According to GGA-PBEsol, interstitial He at the 1/2⟨111⟩ screw dislocation in Ta in Im-3m (Burgers vector 1/2⟨111⟩, line along ⟨111⟩, one defect per 8.5 Å of line) has a shortest interatomic distance to He in the bulk crystal of 1.99 Å and a Löwdin charge of He in the bulk of 0.26 e.